First-principles data

When selenium on the bromine site (6-fold site) in CsLi₂BaBr₅ (P4/mmm, tetragonal) (1 in 20) is calculated with DFT (LDA) (remark: doubtful: it includes the strain energy of another functional's geometry), the substitution energy E_sub is 3.29 eV.
When bismuth on the tellurium site (site 5 of 5) in Be₃Zn₃SeTe₅ (P3m1, trigonal) (1 in 15) is calculated with DFT-PBEsol, the substitution energy E_sub is 1.70 eV.
When cadmium on the indium site in Cu₆InO₈ (Fm3̄m, cubic) (1 in 4) is calculated with DFT-PBEsol, the substitution energy E_sub is 2.09 eV.
When bismuth on the antimony site in SrCu₂AsSb (P4/nmm, tetragonal) (1 in 8) is calculated with DFT-PBEsol, the substitution energy E_sub is 0.56 eV.